Simulation summary

Calculations on an O vacancy with 2 neighboring O replaced by 2 N, near the a-HfO2/a-In2O3 interface (1.0 Å into the amorphous HfO2 from interface 1) with TASK (remark: one site in one model; involves a charge at which two N have bonded as N2 or its anion; the defect moves or rebonds away from this site; an unsure charge correction; its depth differs with its charge; the same calculation in HSE06 missed its lab check) yield a Fermi level above the amorphous In2O3 VBM at which charge states +6 and +5 have equal formation energy of 1.60 eV.